DFT results

ordered Hf$_{1.5}$Zr$_{0.5}$CN in P4mm, #99, B incorporated on the C sublattice ($\mathrm{B_{C}}$) (next to 5 Hf and 1 Zr), 1 out of 8
functional: GGA-PBEsol
remark: doubtful: the k-mesh, or the interpolation on it, may be too coarse
DOS near E$_{F}$ (about ±0.4 eV): 0.189 states/eV per atom

Hf$_{2}$Zr$_{2}$CN in Cmmm, #65, Se incorporated on the N sublattice ($\mathrm{Se_{N}}$), 1 out of 4
functional: r²SCAN+D3(BJ)
substitution energy: 3.0 eV